Simulation summary

GGA-PBE run on wulfenite (PbMoO4), (001) slab, film thickness 15.4 Å finished: mean distance to the nearest neighbour = 1.916 Å, distance between the film's outermost nuclei = 14.09 Å, shortest distance between two atoms = 1.748 Å
LDA (VWN) run on TiSi (titanium silicide) (space group Cmmm, no. 65), (010) slab, film thickness 8.3 Å finished: density of states within about 0.2 eV of the Fermi level = 0.862 states/eV per atom
GGA-PBE run on TiVO4 (titanium vanadium oxide) (space group Cmmm, no. 65), (010) slab, film thickness 6.6 Å finished: magnetic moment = 0.2 μB/atom
r²SCAN run on AlInGaPSb2 (space group C222_1, no. 20) finished: volume = 28 Å³/atom
r²SCAN run on CaFe2P2 (calcium iron phosphide) (space group I4/mmm, no. 139), (101) slab, film thickness 7.1 Å (remark: doubtful: it includes the strain energy of another functional's geometry) finished: surface energy = 1.9 J/m2
LDA run on cubic BN, (110) slab, film thickness 5.1 Å finished: ionization potential = 6.7 eV
GGA-PBEsol run on ZnHgSeTe (space group R3m, no. 160), (11-20) slab, film thickness 4.3 Å finished: electron affinity = 3.6 eV
GGA-PBE run on intermetallic Ni3In2Bi2 (space group C2/m, no. 12), (001) slab, film thickness 10.4 Å finished: surface energy = 0.7 J/m2
rigid-ion Morse (force field) run on BaSrTiSnO6 (space group Pmmm, no. 47) (remark: doubtful: the cell and its end members may not have kept one structure) finished: energy of mixing from Ba2TiSnO6 and Sr2TiSnO6 in the P4/mmm structure = 1.851 meV/atom
PET-OMat-S (machine-learned potential) run on Ba2ZnTeO6 (space group I4/mmm), K substituting for Ba, 1 in 6 finished: substitution energy = 4.2 eV
GGA-PBEsol run on VSnO4 (space group Cmmm) finished: lattice constant a = 6.498 Å, lattice constant b = 6.530 Å, lattice constant c = 3.100 Å
WC run on HfO2 (hafnium oxide) (space group P4_2/nmc, no. 137), (100) slab, film thickness 7.2 Å finished: electron affinity = 2.2 eV [measured: HfO2 (phase not stated): electron affinity = 2.7 eV]